With DFT (PBE), we obtain for Ga5As2Sb3 (space group R3m, No. 160) (+3% uniaxial strain along [0001]) an energy relative to the unstrained cell of 6.895 meV/atom and a uniaxial stress, positive in tension of 2.738 GPa.